DFT results

At the HSE06 level, a C dangling bond (backed by three C, a C on a Si site of the top layer) with P in place of the C near the interface of SiO2 on the polar faces of 4H-SiC (model 4) (1.1 Å into the 4H-SiC from its (0001) silicon-face interface with SiO2 (interface 1)) (remark: one site in one model; shallow levels aren't counted) shows a stable charge with the Fermi level at the VBM of 4H-SiC of 1 e and a stable charge with the Fermi level at the CBM of 4H-SiC of 0.00 e.